According to GGA-PBEsol, Cu2 Hg1 S2 Te1 (P3m1, no. 156) has a volume of 21.4 Å³/atom.
At the HSE level, MgCu2GeTe4 (I-42m) shows a calculated band gap of 0.99 eV.
According to r2SCAN+D3(BJ), Cs5Rb3Te4 (Pm) has a mean electron mass of 0.29 m_e.
According to DFT-LDA, Sr3SSe2 (P-3m1) has a calculated band gap of 2.00 eV.
At the GGA-PBEsol level, Al3 Nb2 V1 (C2/m, no. 12) shows a transverse speed of sound in a polycrystal of 3.515 km/s and an elastic Debye temperature of 468.2 K.
According to r2SCANh, Al2 Ga3 P4 Sb1 (R3m, no. 160) has a calculated smallest direct gap of 0.898 eV.
According to GGA-PBEsol, Hf4LiCu (Cmmm) has a lowest optical phonon at the zone centre (negative if imaginary) of 110.1 cm⁻¹.
According to HSE, rutile vanadium(IV) oxide has a largest spin moment on one atom of 0.891 μB.